At the HISS level, an N vacancy near the interface of Si3N4 deposited on the polar faces of Al0.25Ga0.75N (5.5 Å into the amorphous Si3N4 from interface 1, the metal face, (0001), of Al0.25Ga0.75N against Si3N4, at a site bonded to 3 Si) (remark: one site in one model; shallow levels aren't counted; the defect moves or rebonds away from this site) shows a stable charge with the Fermi level at the VBM of Al0.25Ga0.75N of 1 e and a stable charge with the Fermi level at the CBM of Al0.25Ga0.75N of -1 e.

According to r²SCAN, interstitial H near the interface of SiO2 on the polar faces of Al0.25Ga0.75N (2.4 Å into the amorphous SiO2 from interface 1, the metal face, (0001), of Al0.25Ga0.75N against SiO2, bonded to 1 O at charge +1, bonded to 1 Al + 1 Si at charge -1) (remark: one site in one model; shallow levels aren't counted; its depth differs with its charge) has a stable charge with the Fermi level at the VBM of Al0.25Ga0.75N of 1 e and a stable charge with the Fermi level at the CBM of Al0.25Ga0.75N of -1 e.